Relaxed structures from a DFT study of an As dangling bond (backed by one As, one Ga and one In) near the interface of Al2O3 on As-terminated In0.5Ga0.5As(001)

They can include metastable forms and reference structures, such as a clean host or a free molecule. Learned potentials proposed many of the starting structures, and made any amorphous part.

A reaction's end (Al58As56Ga24H6In24O81), relaxed in r2SCAN:
249
Lattice="11.849 0 0 0 11.7451 0 -0.5169 -0.4714 31.2563" pbc="T T T"
As 0.952 0.789 0.215
As 7.927 2.066 0.246
As 4.12 4.707 0.201
As 8.072 7.721 0.265
As 10.622 4.826 0.403
H 5.226 5.731 0.409
As 0.641 6.494 0.503
As 3.453 9.356 0.624
As 9.521 9.688 0.679
In 11.78 2.762 1.579
In 5.758 8.71 1.577
Ga 2.634 11.469 1.6
In 5.696 2.935 1.689
Ga 8.474 -0.007 1.775
Ga 2.598 5.704 1.903
Ga 8.973 5.925 1.864
In 11.642 8.598 1.899
As 4.083 1.3 3.022
As 10.06 1.376 3.114
As 7.362 4.406 3.121
As 4.154 7.18 3.192
As 7.207 10.167 3.24
As 1.397 4.114 3.312
As 1.366 10.129 3.293
As 10.097 7.269 3.528
Ga 8.67 2.823 4.585
Ga 2.827 2.717 4.687
In 5.692 5.712 4.702
Ga 2.777 8.637 4.677
In 11.567 11.613 4.675
In 5.62 11.667 4.667
In 11.697 5.641 4.791
Ga 8.621 8.747 4.783
As 1.4 1.286 6.136
As 7.303 1.358 6.091
As 4.149 4.196 6.175
As 10 4.221 6.169
As 1.432 7.183 6.177
As 7.26 7.221 6.176
As 4.094 10.144 6.156
As 10.019 10.175 6.212
Ga 8.651 -0.092 7.611
In 11.656 2.771 7.607
Ga 2.775 5.697 7.61
Ga 8.652 5.745 7.612
In 11.646 8.654 7.629
Ga 2.736 11.579 7.638
In 5.747 2.767 7.661
In 5.693 8.699 7.658
As 4.125 1.295 9.108
As 10.042 1.326 9.077
As 1.391 4.263 9.076
As 7.31 4.288 9.11
As 4.11 7.169 9.079
As 10.022 7.196 9.093
As 1.387 10.12 9.115
As 7.313 10.179 9.095
Ga 2.762 2.798 10.536
Ga 8.706 2.816 10.527
In 5.735 -0.138 10.617
In 11.634 -0.138 10.561
In 5.683 5.733 10.589
In 11.607 5.698 10.552
Ga 2.749 8.611 10.552
Ga 8.672 8.703 10.562
As 1.37 1.377 11.997
As 7.352 1.403 12.025
As 1.346 7.162 12.013
As 7.288 7.223 12.015
As 4.161 10.041 12
As 10.058 10.156 12.05
As 4.106 4.233 12.064
As 10.06 4.201 12.055
Ga 2.776 -0.162 13.308
Ga 8.644 5.708 13.407
Ga 8.746 -0.023 13.484
Ga 2.658 5.665 13.488
In -0.203 8.652 13.515
In -0.178 2.786 13.608
In 5.782 2.839 13.563
In 5.735 8.637 13.607
As 4.126 1.241 14.79
As 1.413 10.247 14.824
As 3.992 7.107 14.941
As 9.955 7.136 14.876
As 7.4 10.271 14.894
As 10.116 1.334 15.148
As 1.377 4.244 15.147
As 7.308 4.418 15.059
Ga 8.771 8.778 16.315
Ga 2.838 8.856 16.278
In 5.612 -0.205 16.373
Ga 2.774 2.518 16.413
Ga 8.69 2.925 16.464
In 11.516 5.785 16.483
In -0.101 -0.235 16.625
In 5.51 5.717 16.582
As 0.743 7.972 17.506
As 6.573 7.973 17.509
H 8.415 0.32 17.73
As 2.116 0.579 17.788
As 7.311 1.361 17.765
As 4.559 3.505 17.756
As 10.628 9.46 17.931
As 4.657 9.599 17.869
As 9.982 4.51 18.242
H 1.064 7.677 18.958
Al 3.01 3.967 19.433
O 9.617 -0.224 19.734
O 1.41 4.682 19.742
O 6.884 5.906 19.817
Al -0.164 3.766 19.855
Al 6.925 7.858 19.9
O 0.005 1.98 19.961
Al 8.638 5.72 19.967
Al 1.579 1.076 20.079
Al 7.475 1.759 20.189
O 6.95 9.633 20.173
O 4.535 0.377 20.305
O 8.778 7.497 20.394
Al 10.411 1.068 20.494
O 9.143 2.351 20.516
O 3.827 5.179 20.55
Al 8.344 10.684 20.507
O 2.749 2.516 20.649
Al 5.639 10.843 20.614
Al 4.509 1.991 20.747
O 6.112 2.817 20.7
Al 5.482 5.762 20.87
O 7.141 0.182 20.95
Al 2.137 5.859 21.031
O 5.464 7.531 21.077
O 1.152 -0.097 21.283
O 2.644 7.537 21.395
O 11.152 3.886 21.583
O 8.748 4.974 21.598
O 0.394 6.41 21.587
Al 9.859 8.259 21.648
O -0.293 8.913 21.834
O 9.141 9.885 21.87
Al 9.347 3.341 22.011
Al 4.153 8.337 21.997
O 4.749 10.054 22.004
O 10.509 0.755 22.273
O 6.248 5.149 22.4
Al 1.092 7.871 22.376
Al 0.666 10.421 22.365
O 4.425 2.676 22.487
Al 6.191 3.348 22.454
O 1.994 4.78 22.491
O 7.807 2.569 22.641
Al 0.193 5.01 22.62
Al 2.721 3.213 22.731
Al 7.936 5.918 22.914
O 9.307 7.176 22.979
O 1.95 9.414 23.021
Al 9.75 10.865 23.209
Al 11.422 1.857 23.334
O 1.251 2.434 23.302
Al 4.812 10.992 23.568
O 5.906 0.761 23.736
O 10.113 3.015 23.671
O 4.119 7.731 23.702
O 11.425 10.745 23.813
O 8.488 0.038 24.005
Al 7.487 1.494 24.009
O 3.548 0.529 24.103
O 1.249 7.309 24.073
O 7.108 7.084 24.211
O 6.127 3.164 24.304
O -0.394 5.185 24.309
Al 4.649 1.955 24.423
O 8.325 4.871 24.381
O 6.154 10.023 24.361
Al 2.6 8.58 24.545
O 9.077 9.453 24.518
O 3.236 3.31 24.605
Al 8.829 7.732 24.614
Al 5.412 7.197 24.768
O 3.787 9.981 24.836
Al 9.97 4.308 24.898
O -0.025 1.411 25.014
Al 7.735 10.46 24.954
Al 6.694 4.633 25.105
Al 1.537 2.4 25.203
O 5.135 5.493 25.255
Al 0.836 6.092 25.308
Al -0.119 -0.279 25.396
Al 3.038 -0.286 25.657
O 7.911 1.671 25.805
Al 3.623 4.625 25.795
O 2.496 5.908 25.925
O 1.375 10.747 25.917
O 9.587 6.979 25.953
Al 5.338 9.857 25.98
O 0.992 3.697 26.23
O 2.473 1.311 26.272
O 4.957 1.976 26.251
O 5.345 8.099 26.303
O 2.256 8.443 26.3
O 9.872 3.462 26.445
O 10.328 0.036 26.479
Al 9.544 1.668 26.595
O 7.131 10.258 26.59
Al 6.57 2.33 26.765
O 6.83 4.095 26.751
O 0.319 6.713 26.892
O 4.432 11.118 26.868
Al 10.611 7.55 27.235
O 11.172 9.25 27.257
Al 1.166 9.56 27.324
O 3.533 3.865 27.438
Al 3.517 2.045 27.524
Al 2.171 6.987 27.458
Al 1.116 3.664 27.969
Al 5.228 7.622 28.037
Al 10.649 10.822 27.991
O 3.856 6.528 28.236
Al 9.705 3.708 28.3
Al 6.769 4.846 28.346
Al 7.711 10.021 28.256
O 9.394 1.932 28.367
O 6.916 2.031 28.432
O 6.61 6.583 28.411
O 8.423 8.466 28.379
O 0.493 11.147 28.351
O 1.873 2.143 28.604
O 1.814 8.447 28.636
Al 4.77 11.226 28.635
O 11.367 4.102 28.683
O 1.697 5.297 28.693
O 9.072 11.114 28.726
O 8.478 4.914 28.758
O 10.361 6.756 28.828
O 4.729 9.162 28.774
O 4.47 1.344 28.887
Al 3.633 4.894 28.969
O 6.566 11.179 29.001
Al 8.453 6.858 29.093
Al 8.015 0.808 29.209
O 5.435 4.104 29.218
O 2.996 11.043 29.178
Al 1.575 0.471 29.336
Al -0.07 5.728 29.349
Al 3.086 9.279 29.575
Al 5.679 2.358 29.703
H -0.137 8.864 30.12
H -0.157 9.542 30.436
H 9.371 9.453 30.501

A reaction's end (Al58As56Ga24H6In24O81), relaxed in HSE06:
249
Lattice="11.849 0 0 0 11.7451 0 -0.5169 -0.4714 31.2563" pbc="T T T"
As 0.955 0.787 0.218
As 7.938 2.071 0.244
As 4.141 4.716 0.199
As 8.079 7.728 0.277
As 10.63 4.823 0.395
H 5.241 5.746 0.405
As 0.636 6.489 0.499
As 3.451 9.342 0.629
As 9.53 9.68 0.682
In 11.787 2.764 1.576
In 5.763 8.717 1.571
Ga 2.645 11.469 1.596
In 5.698 2.935 1.681
Ga 8.482 -0.006 1.768
Ga 2.605 5.712 1.891
Ga 8.978 5.92 1.86
In 11.645 8.592 1.897
As 4.095 1.301 3.019
As 10.069 1.378 3.108
As 7.362 4.4 3.113
As 4.165 7.184 3.182
As 7.211 10.17 3.231
As 1.398 4.121 3.302
As 1.367 10.127 3.283
As 10.105 7.264 3.523
Ga 8.675 2.823 4.582
Ga 2.829 2.72 4.681
In 5.697 5.713 4.692
Ga 2.781 8.637 4.67
In 11.573 11.611 4.666
In 5.628 11.665 4.663
In 11.703 5.641 4.787
Ga 8.626 8.747 4.777
As 1.398 1.288 6.13
As 7.303 1.359 6.088
As 4.156 4.2 6.167
As 10.009 4.223 6.165
As 1.431 7.186 6.173
As 7.26 7.221 6.169
As 4.101 10.146 6.151
As 10.028 10.176 6.204
Ga 8.655 -0.091 7.608
In 11.659 2.772 7.604
Ga 2.778 5.699 7.607
Ga 8.656 5.748 7.609
In 11.649 8.657 7.625
Ga 2.739 11.583 7.635
In 5.749 2.771 7.654
In 5.696 8.699 7.651
As 4.132 1.301 9.105
As 10.05 1.328 9.076
As 1.389 4.265 9.073
As 7.308 4.29 9.106
As 4.117 7.174 9.077
As 10.03 7.201 9.091
As 1.385 10.124 9.112
As 7.312 10.179 9.091
Ga 2.765 2.804 10.536
Ga 8.707 2.818 10.526
In 11.611 5.704 10.55
In 5.739 -0.134 10.61
In 11.636 -0.135 10.56
In 5.686 5.736 10.586
Ga 2.752 8.617 10.551
Ga 8.676 8.707 10.561
As 1.367 1.382 11.997
As 7.349 1.404 12.025
As 1.346 7.167 12.013
As 7.285 7.227 12.015
As 4.169 10.049 11.997
As 4.114 4.239 12.065
As 10.066 4.208 12.052
As 10.064 10.16 12.052
Ga 2.781 -0.154 13.307
Ga 8.643 5.711 13.406
Ga 8.747 -0.02 13.488
Ga 2.662 5.672 13.491
In -0.2 8.655 13.515
In -0.179 2.793 13.606
In 5.783 2.841 13.562
In 5.736 8.642 13.604
As 4.129 1.251 14.797
As 1.416 10.25 14.822
As 3.999 7.119 14.945
As 9.959 7.14 14.875
As 7.391 10.274 14.897
As 10.12 1.342 15.148
As 1.37 4.252 15.146
As 7.304 4.42 15.061
Ga 8.771 8.783 16.309
Ga 2.84 8.865 16.284
In 5.612 -0.196 16.376
Ga 2.769 2.531 16.415
Ga 8.694 2.934 16.471
In 11.514 5.794 16.485
In -0.09 -0.225 16.612
In 5.508 5.722 16.581
As 0.729 7.988 17.494
As 6.567 7.978 17.51
H 8.424 0.325 17.729
As 2.126 0.575 17.784
As 7.316 1.362 17.766
As 4.568 3.507 17.755
As 10.631 9.478 17.91
As 4.671 9.604 17.867
As 9.993 4.51 18.247
H 1.047 7.692 18.946
Al 3.019 3.957 19.445
O 9.609 -0.221 19.741
O 1.42 4.67 19.754
O 6.89 5.91 19.826
Al -0.155 3.757 19.866
Al 6.925 7.855 19.904
O 0.005 1.971 19.965
Al 8.643 5.722 19.976
Al 1.576 1.06 20.081
Al 7.477 1.75 20.192
O 6.952 9.628 20.183
O 4.532 0.362 20.315
O 8.783 7.497 20.398
Al 10.41 1.065 20.503
O 9.142 2.349 20.522
Al 8.342 10.683 20.511
O 3.836 5.172 20.559
Al 5.638 10.833 20.62
O 2.758 2.504 20.659
O 6.111 2.801 20.709
Al 4.513 1.973 20.761
O 7.136 0.175 20.949
Al 5.488 5.758 20.876
Al 2.146 5.847 21.043
O 5.464 7.524 21.085
O 1.135 -0.114 21.279
O 2.648 7.527 21.402
O 11.16 3.876 21.591
O 8.756 4.97 21.604
O 0.408 6.392 21.597
Al 9.847 8.259 21.659
O -0.3 8.893 21.844
O 9.145 9.889 21.873
Al 9.35 3.335 22.016
Al 4.155 8.33 22.005
O 4.75 10.046 22.013
O 10.509 0.754 22.28
O 6.256 5.136 22.402
Al 1.094 7.859 22.38
Al 0.652 10.406 22.365
O 4.431 2.664 22.496
Al 6.195 3.336 22.459
O 2.006 4.769 22.498
O 7.81 2.561 22.647
Al 0.208 4.993 22.63
Al 2.729 3.202 22.731
Al 7.938 5.903 22.921
O 9.283 7.178 22.983
O 1.94 9.405 23.02
Al 9.742 10.861 23.22
Al 11.43 1.855 23.33
O 1.256 2.433 23.3
Al 4.81 10.986 23.577
O 5.908 0.755 23.749
O 10.12 3.01 23.671
O 4.117 7.731 23.709
O 11.417 10.738 23.817
O 8.482 0.033 24.017
Al 7.485 1.493 24.017
O 3.555 0.521 24.111
O 1.252 7.302 24.075
O 7.099 7.053 24.235
O 6.134 3.159 24.31
O -0.387 5.178 24.317
Al 4.652 1.948 24.43
O 8.332 4.863 24.385
O 6.144 10.016 24.369
Al 2.594 8.576 24.545
O 9.056 9.447 24.514
O 3.239 3.301 24.606
Al 8.815 7.725 24.62
Al 5.4 7.187 24.779
O 3.78 9.975 24.84
Al 9.976 4.295 24.897
O -0.007 1.403 25.001
Al 7.722 10.457 24.956
Al 6.691 4.642 25.098
Al 1.547 2.393 25.2
O 5.121 5.482 25.254
Al 0.834 6.098 25.314
Al -0.114 -0.278 25.395
Al 3.039 -0.291 25.661
O 7.911 1.672 25.809
Al 3.609 4.615 25.799
O 2.49 5.904 25.933
O 1.374 10.745 25.922
O 9.59 6.996 25.955
Al 5.331 9.847 25.986
O 1.006 3.684 26.231
O 2.479 1.306 26.272
O 4.956 1.98 26.254
O 5.337 8.09 26.31
O 2.242 8.438 26.295
O 9.875 3.457 26.446
O 10.343 0.052 26.484
Al 9.537 1.671 26.605
O 7.124 10.246 26.591
O 6.828 4.106 26.745
Al 6.569 2.343 26.758
O 0.318 6.714 26.901
O 4.431 11.111 26.869
Al 10.61 7.554 27.24
O 11.17 9.255 27.264
Al 1.162 9.559 27.325
O 3.528 3.861 27.442
Al 3.517 2.042 27.525
Al 2.17 6.99 27.458
Al 1.126 3.66 27.967
Al 5.224 7.618 28.044
Al 10.654 10.829 27.991
O 3.851 6.526 28.241
Al 9.706 3.71 28.304
Al 6.769 4.848 28.345
Al 7.71 10.022 28.254
O 9.39 1.937 28.371
O 6.916 2.033 28.422
O 6.605 6.583 28.422
O 8.416 8.469 28.392
O 0.497 11.141 28.357
O 1.878 2.136 28.605
O 1.822 8.453 28.631
Al 4.772 11.227 28.632
O 11.371 4.099 28.673
O 1.698 5.289 28.699
O 9.071 11.118 28.713
O 8.476 4.916 28.755
O 10.357 6.755 28.826
O 4.732 9.16 28.777
O 4.473 1.342 28.885
Al 3.629 4.892 28.967
O 6.567 11.181 28.998
Al 8.45 6.861 29.099
Al 8.01 0.808 29.201
O 5.437 4.101 29.214
O 3.006 11.044 29.186
Al 1.581 0.467 29.338
Al -0.072 5.724 29.34
Al 3.091 9.281 29.577
Al 5.683 2.357 29.692
H -0.102 8.866 30.17
H 9.384 9.445 30.504
H -0.131 9.55 30.476

A reaction's end (Al58As56Ga24H6In24O81), relaxed in HSE06:
249
Lattice="11.849 0 0 0 11.7451 0 -0.5169 -0.4714 31.2563" pbc="T T T"
As 0.952 0.786 0.217
As 7.936 2.071 0.243
As 4.138 4.714 0.197
As 8.078 7.728 0.276
As 10.629 4.822 0.395
H 5.238 5.745 0.403
As 0.635 6.489 0.498
As 3.45 9.342 0.628
As 9.529 9.68 0.681
In 11.787 2.764 1.575
In 5.762 8.718 1.57
Ga 2.644 11.47 1.594
In 5.696 2.935 1.68
Ga 8.482 -0.006 1.768
Ga 2.604 5.712 1.89
Ga 8.977 5.92 1.859
In 11.644 8.592 1.895
As 4.093 1.301 3.018
As 10.069 1.378 3.107
As 7.361 4.4 3.112
As 4.164 7.184 3.18
As 7.21 10.17 3.23
As 1.397 4.121 3.302
As 1.366 10.127 3.281
As 10.104 7.264 3.522
Ga 8.674 2.823 4.581
Ga 2.828 2.72 4.68
In 5.696 5.713 4.691
Ga 2.78 8.638 4.669
In 11.572 11.611 4.665
In 5.627 11.665 4.662
In 11.702 5.642 4.786
Ga 8.625 8.747 4.776
As 1.397 1.288 6.129
As 7.302 1.359 6.087
As 4.1 10.146 6.15
As 4.156 4.201 6.166
As 10.008 4.223 6.164
As 1.431 7.186 6.173
As 7.259 7.221 6.169
As 10.027 10.177 6.204
Ga 8.654 -0.091 7.608
In 11.658 2.772 7.603
Ga 2.778 5.699 7.606
Ga 8.655 5.748 7.608
In 11.648 8.657 7.624
Ga 2.738 11.583 7.634
In 5.748 2.772 7.653
In 5.696 8.699 7.651
As 4.131 1.301 9.104
As 10.049 1.328 9.075
As 1.388 4.265 9.072
As 7.307 4.29 9.106
As 4.116 7.174 9.076
As 10.029 7.201 9.09
As 1.384 10.124 9.111
As 7.311 10.179 9.09
Ga 2.764 2.803 10.535
Ga 8.707 2.818 10.526
In 11.611 5.704 10.549
In 5.739 -0.134 10.61
In 11.635 -0.135 10.56
In 5.685 5.736 10.585
Ga 2.751 8.617 10.55
Ga 8.675 8.706 10.561
As 1.366 1.382 11.996
As 7.348 1.404 12.025
As 1.345 7.166 12.013
As 7.284 7.227 12.014
As 4.168 10.049 11.997
As 4.113 4.239 12.064
As 10.065 4.208 12.052
As 10.063 10.16 12.051
Ga 2.78 -0.154 13.307
Ga 8.643 5.711 13.405
Ga 8.746 -0.02 13.487
Ga 2.661 5.672 13.491
In -0.201 8.655 13.515
In -0.18 2.793 13.605
In 5.782 2.841 13.562
In 5.735 8.642 13.604
As 4.128 1.251 14.796
As 1.415 10.25 14.822
As 3.998 7.119 14.944
As 9.958 7.14 14.874
As 7.39 10.274 14.897
As 10.119 1.341 15.148
As 1.369 4.252 15.146
As 7.303 4.42 15.06
Ga 8.77 8.783 16.309
Ga 2.839 8.865 16.284
In 5.611 -0.196 16.375
Ga 2.768 2.531 16.414
Ga 8.693 2.934 16.47
In 11.513 5.794 16.485
In -0.092 -0.225 16.612
In 5.507 5.722 16.58
As 0.728 7.988 17.494
As 6.566 7.978 17.509
H 8.422 0.325 17.729
As 2.124 0.575 17.783
As 7.314 1.363 17.765
As 4.566 3.508 17.754
As 10.63 9.478 17.91
As 4.67 9.604 17.866
As 9.991 4.511 18.246
H 1.046 7.692 18.945
Al 3.017 3.958 19.444
O 9.608 -0.22 19.739
O 1.419 4.671 19.753
O 6.888 5.91 19.825
Al -0.156 3.758 19.865
Al 6.923 7.856 19.903
O 0.003 1.972 19.964
Al 8.642 5.723 19.975
Al 1.575 1.061 20.08
Al 7.476 1.751 20.191
O 6.951 9.629 20.182
O 4.532 0.363 20.314
O 8.781 7.497 20.397
Al 10.409 1.066 20.502
O 9.141 2.349 20.521
Al 8.341 10.684 20.51
O 3.834 5.173 20.558
Al 5.637 10.833 20.619
O 2.757 2.504 20.657
O 6.109 2.801 20.708
Al 4.512 1.974 20.76
O 7.134 0.175 20.948
Al 5.486 5.759 20.875
Al 2.145 5.848 21.042
O 5.463 7.525 21.084
O 1.134 -0.113 21.278
O 2.647 7.528 21.401
O 11.158 3.877 21.59
O 8.754 4.971 21.603
O 0.406 6.393 21.596
Al 9.846 8.26 21.658
O -0.302 8.894 21.843
O 9.144 9.889 21.872
Al 9.348 3.336 22.015
Al 4.153 8.331 22.003
O 4.748 10.047 22.012
O 10.507 0.755 22.279
O 6.254 5.137 22.401
Al 1.093 7.86 22.378
Al 0.651 10.407 22.364
O 4.429 2.665 22.495
Al 6.193 3.336 22.458
O 2.004 4.769 22.497
O 7.809 2.562 22.646
Al 0.206 4.995 22.629
Al 2.727 3.203 22.731
Al 7.936 5.904 22.92
O 9.282 7.179 22.982
O 1.938 9.406 23.019
Al 9.741 10.862 23.219
Al 11.428 1.856 23.329
O 1.255 2.434 23.299
Al 4.808 10.987 23.576
O 5.906 0.756 23.748
O 10.118 3.011 23.67
O 4.115 7.731 23.708
O 11.415 10.739 23.816
O 8.481 0.034 24.016
Al 7.484 1.494 24.016
O 3.554 0.522 24.11
O 1.251 7.302 24.074
O 7.097 7.054 24.233
O 6.132 3.16 24.309
O -0.389 5.179 24.316
Al 4.651 1.949 24.43
O 8.331 4.864 24.384
O 6.142 10.017 24.369
Al 2.592 8.577 24.544
O 9.055 9.448 24.512
O 3.237 3.301 24.605
Al 8.814 7.727 24.618
Al 5.399 7.188 24.777
O 3.778 9.976 24.839
Al 9.975 4.296 24.897
O -0.01 1.404 25
Al 7.721 10.457 24.955
Al 6.689 4.642 25.097
Al 1.545 2.393 25.199
O 5.12 5.483 25.253
Al 0.833 6.099 25.313
Al -0.115 -0.278 25.394
Al 3.038 -0.29 25.661
O 7.909 1.673 25.808
Al 3.608 4.616 25.798
O 2.489 5.905 25.932
O 1.373 10.746 25.922
O 9.588 6.997 25.954
Al 5.33 9.848 25.985
O 1.004 3.684 26.231
O 2.478 1.306 26.271
O 4.955 1.981 26.253
O 5.336 8.091 26.308
O 2.24 8.439 26.293
O 9.873 3.457 26.445
O 10.341 0.052 26.483
Al 9.536 1.671 26.604
O 7.123 10.247 26.59
O 6.826 4.106 26.745
Al 6.567 2.344 26.757
O 0.316 6.714 26.899
O 4.429 11.112 26.868
Al 10.608 7.555 27.239
O 11.168 9.255 27.263
Al 1.16 9.559 27.324
O 3.526 3.862 27.441
Al 3.515 2.043 27.524
Al 2.169 6.99 27.457
Al 1.124 3.66 27.966
Al 5.222 7.619 28.043
Al 10.653 10.83 27.989
O 3.85 6.527 28.24
Al 9.704 3.711 28.303
Al 6.768 4.849 28.344
Al 7.709 10.022 28.253
O 9.388 1.937 28.37
O 6.915 2.034 28.421
O 6.604 6.583 28.421
O 8.414 8.47 28.392
O 0.496 11.142 28.356
O 1.876 2.137 28.604
O 1.822 8.453 28.629
Al 4.771 11.227 28.631
O 11.369 4.1 28.672
O 1.696 5.29 28.697
O 9.07 11.119 28.711
O 8.475 4.916 28.754
O 10.355 6.755 28.825
O 4.731 9.16 28.776
O 4.472 1.343 28.884
Al 3.627 4.892 28.966
O 6.566 11.182 28.997
Al 8.448 6.861 29.098
Al 8.009 0.809 29.201
O 5.436 4.102 29.213
O 3.005 11.045 29.186
Al 1.58 0.468 29.338
Al -0.074 5.724 29.339
Al 3.09 9.281 29.576
Al 5.682 2.358 29.691
H -0.103 8.862 30.172
H 9.38 9.447 30.503
H -0.129 9.549 30.473
